Computed values

compound; symmetry; system; theory; result
wurtzite BAs; -; +1% biaxial strain in the (10-10) plane, other dimensions held; BEEF-vdW; "E_strain 2.955 meV per atom; mean in-plane stress (negative in compression) 3.358 GPa"
trigonal Se; P3121; +2.25% shear strain between [11-20] and [0001]; r2SCAN+D3(BJ); "E_strain 0.938 meV per atom; tangential stress 0.491 GPa"
CrB-type YSi; Cmcm; +0.8% uniaxial strain along [100]; PET-OMat-S (machine-learned potential); "E_strain 0.471 meV per atom; axial stress under uniaxial loading (tensile positive) 0.886 GPa"
CdMg4S4Se; I-4m2; -4.5% biaxial strain in the (110) plane; PBEsol; "E_strain 16.13 meV per atom; mean in-plane stress (negative in compression) -2.572 GPa"
hexagonal Hf2SiO; P63/mmc; +1.5% biaxial strain in the (0001) plane, other dimensions held; PET-OMat-S (machine-learned potential); "E_strain 6.671 meV per atom; mean in-plane stress (negative in compression) 4.644 GPa"
MgCdSSe; Pmm2; +1.6% biaxial strain in the (010) plane; r2SCAN; "E_strain 3.333 meV per atom; mean in-plane stress (negative in compression) 1.395 GPa"
γ-TeO2; -; +4.5% shear strain between [010] and [001]; r2SCAN; "E_strain 4.659 meV per atom; tangential stress 2.083 GPa"
tetragonal AuGaTe2; I-42d; +3.6% uniaxial strain along [110], other dimensions held; MACE-MPA-0 (machine-learned potential); "E_strain 8.333 meV per atom; axial stress under uniaxial loading (tensile positive) 2.317 GPa"
trigonal In2AlP2As; P3m1; -3% biaxial strain in the (0001) plane; r2SCAN; "E_strain 22.61 meV per atom; mean in-plane stress (negative in compression) -5.051 GPa"
trigonal Si3Ge2Sn; P3m1; -2.4% uniaxial strain along [0001]; SCAN+rVV10; "E_strain 6.706 meV per atom; axial stress under uniaxial loading (tensile positive) -4.029 GPa"
monoclinic Cs2SrPb2Se4; C2/m; -1.5% biaxial strain in the (001) plane; r2SCAN+rVV10; "E_strain 2.288 meV per atom; mean in-plane stress (negative in compression) -0.698 GPa"
orthorhombic LaBrI2; Cmcm; -1.5% biaxial strain in the (010) plane; rVV10; "E_strain 3.538 meV per atom; mean in-plane stress (negative in compression) -1.035 GPa"
rhombohedral In4GaP3Sb2; R3m; -0.8% biaxial strain in the (11-20) plane; HSE06; "E_strain 0.964 meV per atom; mean in-plane stress (negative in compression) -0.902 GPa"
HgGa4Sb4Te; R3m; -1% uniaxial strain along [11-20]; PET-OMat-S (machine-learned potential); "E_strain 0.657 meV per atom; axial stress under uniaxial loading (tensile positive) -0.662 GPa"
monoclinic CuAlSTe; Cc; +2% biaxial strain in the (001) plane; PET-OMAD-S+D3(BJ) (machine-learned potential); "E_strain 3.304 meV per atom; mean in-plane stress (negative in compression) 1.249 GPa"
rhombohedral perovskite KNbO3; -; -1% biaxial strain in the (11-20) plane; r2SCAN+D3(BJ); "E_strain 2.178 meV per atom; mean in-plane stress (negative in compression) -2.720 GPa"
4H-SnS2; P63mc; +5.4% shear strain between [0001] and [1-100]; r2SCAN+D3(BJ); "E_strain 1.817 meV per atom; tangential stress 0.414 GPa"
tetragonal ordered BeS0.5Se0.5; P-4m2; -1.6% uniaxial strain along [110]; CHGNet 0.3.0 (machine-learned potential); "E_strain 0.708 meV per atom; axial stress under uniaxial loading (tensile positive) -0.876 GPa"
tetragonal Cs2K2Mg4SbAs3; I4mm; +1.5% biaxial strain in the (001) plane, other dimensions held; PET-OMAD-S (machine-learned potential); "E_strain 2.519 meV per atom; mean in-plane stress (negative in compression) 0.862 GPa"
rhombohedral In3Ga5P2As6; R3m; +0.8% biaxial strain in the (0001) plane; PBEsol; "E_strain 1.297 meV per atom; mean in-plane stress (negative in compression) 1.068 GPa"
2H-WTe2; P63/mmc; +1.6% uniaxial strain along [0001], other dimensions held; LDA; "E_strain 0.896 meV per atom; axial stress under uniaxial loading (tensile positive) 0.711 GPa"
rhombohedral MgTe; R-3m; -3% uniaxial strain along [11-20]; rev-vdW-DF2; "E_strain 3.287 meV per atom; axial stress under uniaxial loading (tensile positive) -1.069 GPa"
tetragonal AgInGeSe4; I-4; +1.5% uniaxial strain along [001]; LDA; "E_strain 0.602 meV per atom; axial stress under uniaxial loading (tensile positive) 0.529 GPa"
KTaO3; Pm-3m; +3.6% shear strain between [001] and [110]; r2SCAN; "E_strain 5.536 meV per atom; tangential stress 3.881 GPa"